Computed values

r2SCAN on r2SCAN+rVV10 geometries predicts that one HCl molecule in Si30C10O55H30 supercell representing OSG (SiCOH) with 1 terminal methyl per 3 Si (most stable location in one simulation box, center-to-nearest-atom distance in undisturbed glass: 2.93 Å, shortest contact: H···O 1.93 Å) (remark: not checked against measurements; the glass is a bond-switching model) has a solution energy (relative to the free gas, negative if bound) of -0.23 eV.

scalar-relativistic Hartree-Fock predicts that an isolated pair of neutral Sb and La atoms (lowest electronic state found, relative to the separate atoms) (remark: not checked against measurements) has an interatomic potential at 2.4 Å of 1.046 eV and an interatomic potential at 2.6 Å of -0.034 eV.

optB88-vdW//rev-vdW-DF2 predicts that CH2CHCHNC dissociation into CH2CHCH and CN on the Ni-terminated (100) surface of δ-Ni2Si (lattice axes b < a < c) (remark: not checked against measurements) has a reaction energy at infinite separation of the adsorbed species of -0.03 eV.

ωB97M-V//r2SCAN+rVV10 with a CCSD(T) cluster correction gives the reaction GeH4(g) + H* → GeH3* + H2(g) (exchange with a surface group; the molecule's Ge atom gives one of its own H atoms to the leaving group, and takes the surface's) at a surface Si atom on Si(001)-(2×1):H with a single C atom directly beneath the reaction site (lateral cell area of 2.36 nm²) (remark: not checked against measurements) a transition-state energy relative to the adsorbed state of 2.24 eV, a transition state energy with respect to the isolated reactants of 1.97 eV, an Eb,rev referenced to the adsorbed products of 2.29 eV and a max(Ej − Ei) over all states i and later states j of the reaction path, including the desorbed state of 2.24 eV.

ωB97M-V//ωB97X-D3(BJ) gives the polar dissociation of an isolated Fe(O2CH)2 molecule to Fe(O2CH)⁺ and O2CH⁻ by electron impact (remark: not checked against measurements) a reaction threshold energy from thermochemistry at 0 K of 8.91 eV.

transition-state theory on ωB97M-V//r2SCAN+rVV10 predicts that the reaction Mo(CO)6 → MoC6O6(NH2)* (in which the surface's Si-N bond parts, with what it took from the surface in brackets) at a full inhibitor layer of hexafluoroacetylacetone (enol) (bound by Hhfac + NH2* → C5HO2F6* + NH3; 1.7 per nm²) on amorphous Si3N4 with 4.3 NH2 and 4.3 NH per nm² (1.16 nm² cell, gas at 10 Pa) (remark: not checked against measurements; its edge-sharing tetrahedra may be unusually reactive; one patch of a glass that a learned potential made; the slab has a lower form; with estimated vibrations) has a log10 of the rate constant from the adsorbed state in s⁻¹ at 250 °C of -6.2.

ωB97M(2) with measured sublimation enthalpies and rev-vdW-DF2's formation energy of the solid gives the reaction Co(Me-amd)2(g) + 3/2 Al(CH3)2Cl(g) → CoAl(s) + 1/2 AlCl3(g) + 2 CH3CN(g) + 5/2 C2H2(g) + 2 HCN(g) + 7 H2(g) (Me-amd: N,N'-dimethylacetamidinate) (remark: the same calculation in ωB97M-V missed its lab check) a ΔH_rxn(298 K) of 8.90 eV.

r2SCAN+rVV10//rev-vdW-DF2 predicts that Si2H6* dissociation to 2 SiH3* on Rh(111) pre-covered with 4.0 Cl atoms/nm² (lateral cell area: 1.01 nm²) (remark: the same calculation in rev-vdW-DF2 missed its lab check on clean surfaces' barriers; it may split as it lands; the path may rise further; only an estimate, as no saddle converged; the slab's lower magnetic state isn't used; further bonds break past the saddle) has a barrier height from the adsorbed reactant to the transition state of 0.02 eV.